DFT results

Au3Sn2In [P-6m2] was studied in PET-OMat-S (machine-learned potential), where its formation energy equals 0.0 eV per atom.

AlNbO4 [Cmmm] was studied in LDA, where its formation energy equals -3.2 eV per atom.

intermetallic YNiZn4 [P-6m2, no. 187] was studied in LDA, where its formation energy equals -0.4 eV per atom.

Within LDA, intermetallic HfNb2Ni6Ga3 [Immm, no. 71] (remark: doubtful: it includes the strain energy of another functional's geometry) is found to have a formation energy of -0.5 eV per atom.

Within HSE06, hexagonal diplatinum silicide is found to have a formation energy of -0.8 eV per atom. In experiments on Pt2Si (I4/mmm), the formation enthalpy is -213.4 kJ/mol.

Within WC, the rubidium lutetium oxide RbLuO2 [P6_3/mmc, no. 194] (remark: doubtful: it includes the strain energy of another functional's geometry) is found to have a formation energy of -2.9 eV per atom.

the magnesium zinc cadmium sulfide Mg2ZnCd2S5 [Imm2, no. 44] was studied in PBEsol, where its formation energy equals -1.0 eV per atom.

H2 I1 Lu1 [R-3m, no. 166] was studied in LDA, where its formation energy equals -1.1 eV per atom.

the hafnium tungsten vanadium nitride HfW4VN6 [P3m1, no. 156] was studied in PET-OMat-S (machine-learned potential) (remark: not the ground state), where its formation energy equals -0.4 eV per atom.

Br3 H2 I1 In2 [P3m1, no. 156] was studied in optB88-vdW, where its formation energy equals -0.4 eV per atom.

Au2HgGeTe4 [I-42m] was studied in MACE-MPA-0 (machine-learned potential), where its formation energy equals -0.1 eV per atom.

Se4 Ta3 Te4 W1 [P3m1, no. 156] was studied in r2SCAN (remark: doubtful: it includes the strain energy of another functional's geometry), where its formation energy equals -0.5 eV per atom.

Within WC, the hafnium titanium antimonide Hf2TiSb [P4/mmm, no. 123] (remark: doubtful: it includes the strain energy of another functional's geometry) is found to have a formation energy of -0.3 eV per atom.

Within r2SCAN, intermetallic Sr2AgAl [P4/mmm, no. 123] is found to have a formation energy of -0.2 eV per atom.

aluminum arsenate [Cmmm, no. 65] was studied in PBEsol, where its formation energy equals -2.0 eV per atom. Experiment gives AlAsO4 (P3121) a formation enthalpy of -1431.1 kJ/mol (298.15 K).

TaZr2Mn [Immm] was studied in r2SCAN, where its formation energy equals 0.2 eV per atom.